Calculated properties

gaseous GaMe2(hmds), name: (bis(trimethylsilyl)amido)dimethylgallium; G0W0@ωB97X-D3(BJ)//ωB97X-D3(BJ) (remark: not checked against measurements); binding energy of occupied level 14 (counted from the highest, with levels of like energy grouped) 16.2 eV; binding energy of occupied level 15 (counted from the highest, with levels of like energy grouped) 21.8 eV; binding energy of occupied level 16 (counted from the highest, with levels of like energy grouped) 21.9 eV; binding energy of occupied level 17 (counted from the highest, with levels of like energy grouped) 21.9 eV; binding energy of occupied level 18 (counted from the highest, with levels of like energy grouped) 22.4 eV; binding energy of occupied level 19 (counted from the highest, with levels of like energy grouped) 22.8 eV